Calculated properties

compound & symmetry & functional & remark & result \\
\hline
Hf1 Ir2 Y1 & P4/mmm, No. 123 & SevenNet-l3i5 (machine-learned potential) & - & shear modulus (Hill average) 31.08 GPa; Young's modulus (Hill average) 87.39 GPa; elastic constant C11 183.8 GPa; elastic constant C12 143.3 GPa; elastic constant C13 129.8 GPa; elastic constant C33 220.9 GPa \\
Ti4MoIr3 & I4/mmm & BLYP & doubtful: it includes the strain energy of another functional's geometry & formation energy -0.80 eV per atom \\
ordered Cd$_{0.5}$Hg$_{0.25}$Zn$_{0.25}$S & R3m, No. 160 & hybrid DFT (HSE06) & - & calculated smallest direct gap 1.573 eV \\
Ba1 O8 Pd4 & R-3m, No. 166 & DFT (r2SCAN) & doubtful & lattice constant c 18.74 Å \\